r²SCAN run on Zr at the Σ11 (332)[11̄0] STGB in bcc Mo, solute coverage of one atom per 0.93 nm² (remark: not checked against measurements) finished: solute segregation energy at the fracture surface, lowest-energy site of both surfaces, relative to a substitutional site in bulk Mo (negative means attraction to the surface) = -1.23 eV